DFT results

Within HSE06, neutral C in an interstitial position in Pd5 Ti3 (Ibam) (supercell of 32 atoms, under palladium-rich conditions) (remark: doubtful: it includes the strain energy of another functional's geometry) is found to have an E_form of 0.12 eV.
Ge6 S2 Se1 Sn4 Te7 (Pm) was studied in HSE06 (remark: doubtful: it includes the strain energy of another functional's geometry), where its excess enthalpy over a mechanical mixture of R3m Sn2Ge3SSe4 and R3m Sn2Ge3STe4 equals 6.945 meV atom⁻¹.
Within vdW-DF3-opt1, a (001) slab of Ca1 In2 Pd1 (Cmcm) (film thickness 7.7 Å) (remark: doubtful) is found to have a density of states within about 0.2 eV of the Fermi energy of 0.636 states/eV per atom.
Within r2SCAN, a (101) slab of Ge3 Ti4 W1 (I4/mcm) (film thickness 9.0 Å) is found to have a mean nearest-neighbor separation of 2.586 Å, a geometric slab thickness excluding atomic radii of 7.757 Å and a shortest interatomic distance of 2.501 Å.